Calculated properties

At the r²SCAN level, the MgHf$_{4}$N$_{5}$(31-2) surface (C2/m) shows a work function Φ of 1.94 eV.
According to r²SCAN, Fe$_{3}$Ni$_{2}$ (P4/mmm) has an energy cost of the most favourable interchange of two atoms of different species of 0.35 eV.
According to r²SCAN+rVV10, ordered Hf$_{0.5}$Zr$_{0.5}$N (R-3m) has a volume of 11.8 Å3/atom.
According to r²SCAN+rVV10, the GdRhTe(100) surface (F-43m) has a surface energy per unit area of 1.20 J m⁻².
According to HSE06, ordered Sc$_{0.25}$Ga$_{0.75}$N (Cm) has a computed min. direct gap of 3.49 eV and a computed E$_{g}$ (with SOC) of 3.43 eV.
According to rev-vdW-DF2, monoclinic germanium arsenide has an E$_{form}$ of -0.04 eV atom⁻¹.
According to PBEsol, ZrIrSn (P-62m) has a shear modulus μ of 70 GPa and a Young's modulus E of 185 GPa.
At the r²SCAN level, a dilute Cu solute in TaVW (P4/nmm) shows a dissolution energy of copper of 0.47 eV, a Cu solution enthalpy at saturation of 0.47 eV, a change in crystal volume on incorporating a single copper impurity of -3.2 Å³ and an excess of the dissolution enthalpy at saturation over its element-referenced value of 0.00 eV.